Q: What does transition-state theory on r2SCAN+rVV10 give for the reaction Si-N + H2O → Si-OH + H-N of one molecule with one Si-N bond in a-SiCN:H (39 at.% H, Si₃₆N₂₂C₂₈H₅₄) (one site chosen for a low TS, d(Si–N) = 1.77 Å, neighbors: 2 N + 2 C (attacked Si), 1 H + 2 Si (leaving N), angles to the bond at N = 116°, 118°) (remark: not checked against measurements; the glass is a bond-switching model; may be several orders of magnitude too high; leaves out any barrier to the bond's final parting; no tunnelling or back reaction)?
A: The log10 of the rate constant in s⁻¹ (once the molecule is beside the bond, 25 °C) is -0.9 and the log10 of the rate per bond in s⁻¹ (in equilibrium with the gas at 1 bar, 25 °C) is -1.2.

Q: What does RPBE + harmonic transition-state theory on rescaled rev-vdW-DF2 geometries and vibrations give for migration of the C atom deeper into Ru at its (0001) surface (1.7 C atoms/nm², from the lowest-energy site within 2.15 Å below the surface to the lowest-energy site at a depth of 2.15–4.3 Å)?
A: The log10 of the rate constant in s⁻¹ (200 °C) is -12.5, the log10 of the rate constant in s⁻¹ (300 °C) is -8.1 and the log10 of the rate constant in s⁻¹ (400 °C) is -5.0.